Simulation summary

1T-cobalt diselenide, ultrathin sheet, 2L; rVV10; WF 5.57 eV
Rb2TiF5 [P4/mmm], O substituting for F (2-fold site), 1 in 20; r²SCAN; ΔE_sub -0.31 eV